Computed values

r²SCAN gives orthorhombic Fe$_{6}$NiRh (space group Cmmm, no. 65) a ρλ product along the least favorable axis of 14.3 ×10⁻¹⁶ Ω m² and a transport spin polarisation of 86 %.
r²SCAN predicts that tetragonal ordered MgIn$_{0.2}$Ga$_{0.8}$ (space group P4/mmm, no. 123) has a ρλ product along the least favorable axis of 8.26 ×10⁻¹⁶ Ω m².
r²SCAN gives monoclinic Sc$_{8}$C$_{3}$As$_{2}$ (space group C2/m, no. 12) a ρλ product along the least favorable axis of 58.9 ×10⁻¹⁶ Ω m² and a transport spin polarisation of 0.0 %.
r²SCAN predicts that hexagonal ScZr$_{2}$Ga$_{6}$ (space group P6/mmm, no. 191) has a ρλ product along the least favorable axis of 28.5 ×10⁻¹⁶ Ω m².
r²SCAN gives orthorhombic Sm$_{3}$Ir (space group Pnma, no. 62) a ρλ product along the least favorable axis of 31.1 ×10⁻¹⁶ Ω m² and a transport spin polarisation of 4 %.
r²SCAN predicts that PdPt2Cu (space group R-3m) has a ρλ product along the least favorable axis of 11.9 ×10⁻¹⁶ Ω m² and a transport spin polarisation of -3 %.
r²SCAN predicts that rhombohedral Y$_{3}$Ag$_{2}$Zn$_{7}$ (space group R$\bar{3}$m, no. 166) has a ρλ product along the least favorable axis of 15.8 ×10⁻¹⁶ Ω m².
r²SCAN gives tetragonal Ta$_{3}$W$_{2}$Pd (space group P4/mmm, no. 123) a ρλ product along the least favorable axis of 11.7 ×10⁻¹⁶ Ω m².
r²SCAN gives monoclinic La$_{8}$AuSn$_{2}$ (space group C2/m, no. 12) a ρλ product along the least favorable axis of 43.4 ×10⁻¹⁶ Ω m².
r²SCAN predicts that AuBiAs (space group P3m1) has a ρλ product along the least favorable axis of 11.6 ×10⁻¹⁶ Ω m².
r²SCAN predicts that rhombohedral Sc$_{3}$Pd$_{2}$Zn$_{7}$ (space group R$\bar{3}$m, no. 166) has a ρλ product along the least favorable axis of 12.9 ×10⁻¹⁶ Ω m².
r²SCAN predicts that tetragonal V$_{5}$Cr$_{4}$Ru (space group P4/mmm, no. 123) has a ρλ product along the least favorable axis of 16.2 ×10⁻¹⁶ Ω m² and a transport spin polarisation of -26 %.
r²SCAN predicts that Ti2Ir2PdCuAl2 (space group P-4m2) has a ρλ product along the least favorable axis of 14.2 ×10⁻¹⁶ Ω m².
r²SCAN predicts that tetragonal Ta$_{2}$NbRh$_{9}$ (space group P4/mmm, no. 123) has a ρλ product along the least favorable axis of 11.2 ×10⁻¹⁶ Ω m².
r²SCAN gives tetragonal MnRh$_{6}$Zn (space group P4/mmm, no. 123) a ρλ product along the least favorable axis of 9.42 ×10⁻¹⁶ Ω m².
r²SCAN predicts that triclinic Pd$_{4}$AgAu$_{2}$ (space group P1, no. 1) has a ρλ product along the least favorable axis of 18.0 ×10⁻¹⁶ Ω m².